Calculated properties

* Ga₅AlP₄As₂ [P3m1], +0.8% [11-20] uniaxial strain: PET-OMat-S (machine-learned potential) strain energy Es 0.476 meV/atom, σ (uniaxial, tension positive) 0.840 GPa
* SiGe [P2₁/m], biaxially strained by +1.2% in the (001) plane: GFN1-xTB (tight binding) strain energy Es 3.046 meV/atom, average in-plane normal stress (+ tensile, − compressive) 1.740 GPa
* wurtzite boron nitride, biaxially strained by -0.8% in the (10-10) plane: revPBE strain energy Es 2.517 meV/atom, average in-plane normal stress (+ tensile, − compressive) -8.482 GPa
* barium strontium hafnium oxide BaSrHf₂O₆ [P4/mmm], biaxially strained by +0.8% in the (110) plane: PET-OMat-S+D3(BJ) (machine-learned potential) strain energy Es 0.330 meV/atom, average in-plane normal stress (+ tensile, − compressive) 2.462 GPa
* barium lead zirconium oxide BaPbZr₂O₆ [Pmm2], biaxially strained by -3% in the (001) plane: LDA strain energy Es 22.60 meV/atom, average in-plane normal stress (+ tensile, − compressive) -7.987 GPa
* molybdenum zirconium selenide MoZrSe₄ [P-6m2], biaxially strained by +1% in the (0001) plane: rev-vdW-DF2 strain energy Es 2.350 meV/atom, average in-plane normal stress (+ tensile, − compressive) 1.694 GPa
* Co₄Pd intermetallic [Cmcm], -1.5% [100] uniaxial strain: SevenNet-l3i5 (machine-learned potential) strain energy Es 1.019 meV/atom, σ (uniaxial, tension positive) -1.884 GPa
* fluorite-type cobalt disilicide [Fm-3m], biaxially strained by -1% in the (111) plane: r²SCAN (remark: doubtful) strain energy Es 2.940 meV/atom
* CdBiO₂Cl [P2₁/m], -1% [001] uniaxial strain: PBE+D3(BJ) strain energy Es 0.422 meV/atom, σ (uniaxial, tension positive) -0.656 GPa
* Ga5AlP6 [Pm], -1.5% biaxial strain in the (001) plane: PET-OMat-S (machine-learned potential) strain energy Es 5.388 meV/atom, average in-plane normal stress (+ tensile, − compressive) -2.813 GPa
* molybdenum(IV) sulfide, nanosheet, +4.5% in-plane biaxial strain: REBO (force field) strain energy Es 67.55 meV/atom, average in-plane stress σ2D (+ tensile, − compressive) 7.612 N/m
* hafnium niobium oxide HfNb₃O₈ [Immm], biaxially strained by +1.2% in the (010) plane: MACE-MPA-0 (machine-learned potential) strain energy Es 4.742 meV/atom, average in-plane normal stress (+ tensile, − compressive) 5.017 GPa
* ε-iron monosilicide [P2₁3], -3% [001] uniaxial strain: PBE strain energy Es 10.75 meV/atom, σ (uniaxial, tension positive) -10.65 GPa
* InGa3Al2N6 [P-4m2], +3% biaxial strain in the (001) plane: PBE strain energy Es 14.34 meV/atom, average in-plane normal stress (+ tensile, − compressive) 6.172 GPa
* 3C-silicon carbide, uniaxial strain ∥ [001]: +2.4%, transverse dimensions constant: GFN1-xTB (tight binding) strain energy Es 6.569 meV/atom, σ (uniaxial, tension positive) 7.714 GPa
* HfZrS4 [P2/m], +2% biaxial strain in the (100) plane, other dimensions held: SevenNet-0+D3(BJ) (machine-learned potential) strain energy Es 8.956 meV/atom, average in-plane normal stress (+ tensile, − compressive) 3.191 GPa